Q: What does PBEsol (partly with r2SCAN force constants) + T-matrix and Boltzmann transport give for interstitial P in beta-Ga2O3 (C2/m) (charge +5, no free-carrier scattering, 1e20 defects/cm³, averaged over directions) (remark: the same calculation in r2SCAN missed its lab check on dopants that give free carriers; the defect's scattering is probably a little low; rough, as a distortion around the defect is nearly unstable)?
A: The lattice thermal conductivity at 300 K with defect scattering from force-constant changes only (defect mass neglected) is 7.95 W m-1 K-1.

Task: estimate the HSE06 (partly with r2SCAN force constants) + T-matrix and Boltzmann transport result for Al on Zn's site in ZnTe (F-43m) (charge +1, no free-carrier scattering, 1e20 defects/cm³) (remark: the same calculation in r2SCAN missed its lab check on dopants that give free carriers).
Answer: lattice thermal conductivity κL at 300 K in the mass-only approximation for defect scattering 17.1 W m-1 K-1

Q: What does HSE06 (partly with r2SCAN force constants) + T-matrix and Boltzmann transport give for a Li-for-Si substitution in 3C-silicon carbide (charge state -1, 2 unpaired electrons, free-carrier scattering neglected, defect concentration 1 × 10²⁰ cm⁻³) (remark: the same calculation in r2SCAN missed its lab check on dopants that give free carriers; the defect's scattering is probably a little low; leaves out scattering by the defect's spin or reorientation; may not be converged in the phonon mesh; rough, as its electronic state depends on the k-points)?
A: The κL (300 K, boundary MFP 20 nm) is 29.6 W m-1 K-1, the κL (300 K, boundary MFP 100 nm) is 63.6 W m-1 K-1 and the κL (300 K, boundary MFP 1000 nm) is 114 W m-1 K-1.

Q: What does PBEsol (partly with r2SCAN force constants) + T-matrix and Boltzmann transport give for a Pt-for-In substitution in indium gallium zinc oxide (R3m) (ordered host, 1×10²⁰ defects per cm³ in charge state +1, excluding free-carrier scattering) (remark: the same calculation in r2SCAN missed its lab check on dopants that give free carriers; the defect's scattering is probably a little low; the real, disordered material conducts heat much less well)?
A: The phonon thermal conductivity parallel to the c-axis at T = 300 K is 15.6 W m-1 K-1.